Calculated properties

DD-RSH-CAM predicts that RaIn2H6 [R3m] has a calculated band gap of 3.71 eV.
GAM predicts that γ-Nb4N3 [I4/mmm] has a calculated band gap of 0.00 eV. Experiment gives Nb4N3 (tetragonal, I4/mmm) a band gap of 0 eV (a metal, no gap).
DFT-HSE06 predicts that CdSnTe2 [R-3m] (cell parameters taken from MgSnTe2) has a calculated band gap of 0.00 eV.
PBE0 gives Al3BP4 [R3m] (cell parameters taken from Al3BAs4) a calculated band gap of 2.34 eV.
DFT-PBEsol gives Pb3Sn3S2Se4 [P-3m1] (uniaxial [1-100] strain of +2.25%, laterally clamped) a calculated band gap of 0.00 eV.
HSE12s gives TaNbP2 [Pmm2] ((010) plane strained biaxially by +1.5%) a calculated band gap of 0.00 eV.
sX-LDA predicts that MnTlSn [I4mm] has a calculated band gap of 0.00 eV.
HSE06+D3(BJ) predicts that GaI (gallium(I) iodide) [C2/m] has a calculated band gap of 1.11 eV.
DFT (LDA) predicts that Lu2AlGaN4 [C2/m] has a calculated band gap of 0.90 eV.
HISS gives PtSnSeS2 [C2/m] (-2.25% (010) biaxial strain, out-of-plane dimension fixed) a calculated band gap of 2.35 eV.
HSEsol+SOC predicts that Mg4TeSe3 [Pm-3m] has a calculated band gap of 1.78 eV.
PBEsol+DMFT gives TaNbTiN3 [Amm2] a calculated band gap of 0.00 eV.
LAK predicts that HfTaCd [P4/nmm] has a calculated band gap of 0.00 eV.
GW (G0W0@PBE) gives Sr2TlIO6 [R3] a calculated band gap of 4.13 eV.
DFT (LDA) gives Ca2LaNi [P4mm] a calculated band gap of 0.00 eV.
r²SCANh predicts that NaCaP [F-43m] has a calculated band gap of 2.69 eV.
DFT-r2SCAN predicts that In4AlAs2Sb3 [Cm] has a calculated band gap of 0.22 eV.
TPSS predicts that CuGaC4N4 [P-43m] has a calculated band gap of 3.21 eV.
DFT-PBEsol gives SrThCl6 [R-3] (shear strain of +1.5% between the [11-20] and [0001] directions) a calculated band gap of 4.80 eV.
DFT-PBEsol gives In2ZnSnN4 [Pm] a calculated band gap of 0.00 eV.
SCAN predicts that CuCdGaS3 [Cm] (+3% (001) biaxial strain, out-of-plane dimension fixed) has a calculated band gap of 0.27 eV.
DFT (LDA) gives CoPtSi [F-43m] a calculated band gap of 0.00 eV.
r²SCAN+D3(BJ) gives CdMg3S3Se [Pmm2] a calculated band gap of 3.04 eV.
TASK gives PbO (lead monoxide) [Pnma] a calculated band gap of 2.93 eV. Experiment gives PbO (phase not stated) a band gap of 1.9 eV (298 K).